{"formula": "LiCoNiGe", "sg": "F-43m", "xc": "RPA@r2SCAN", "mixing energy relative to LiCo₂Ge and LiNi₂Ge in the Fm-3m structure [meV per atom]": -2.780}